DFT results

Sb2OF8 (C2/c, #15) was studied in r2SCAN+rVV10, where its V/N equals 12.9 Å3/atom.